| Crystal | Theory | Calculated density [g/cc] | Energy above the lowest-energy combination of other phases [meV/atom] | observed |
|---|---|---|---|---|
| o-lithium manganese dioxide | r2SCAN+U | 4.23 | 10 | density = 4.2 g/cm³ (orthorhombic) |